First-principles data

We ran HSE06 on substitutional Cl on the O site (ClO) in B4 zinc oxide (remark: shallow levels aren't counted) and found that its only thermodynamically stable charge state is 1 e. We ran HSE06 on B on Ge's site next to Sb on Ge's site in diamond-cubic Ge (Fd-3m) (remark: shallow levels aren't counted) and found that its only thermodynamically stable charge state is 0 e.